HSE06 run on wurtzite GaN in P63mc, Ca on Ga's site next to Ge on Ga's site, charge +1, spin 1/2, about C1 symmetry, nucleus: Ga with 4 N at 1.93 to 1.95 Å, 3.37 Å from the atom with the most spin (remark: the isotropic part lacks core polarization) finished: gallium-69 contact hyperfine constant = -11.1 MHz, anisotropic part (A∥ − a_iso)/2 of the ⁶⁹Ga hyperfine interaction = 0.53 MHz